{"formula": "amorphous InGaZnO4", "case": "O atom (bonded to 1 In, 1 Ga and 2 Zn; 3.50 Å from the defect) at interstitial H (charge -1; as a hydroxyl; nearest metals Ga at 2.4 Å, Ga at 2.5 Å, Zn at 2.8 Å, Ga at 2.9 Å and Ga at 3.1 Å)", "xc": "r²SCAN", "remark": "not checked against measurements; a learned potential made the glass; metals trap two of the electrons, and in HSE06 such forms are almost never as stable as charge +1; without the cell's charged background, about 0.2 eV higher per unit of positive charge; with the core hole its sign may differ", "initial-state ΔBE(O 1s) vs. the O mean in the defect-free film [eV]": 0.05, "ΔE_B(O 1s, initial state) with respect to the same site in the defect-free cell [eV]": 0.02}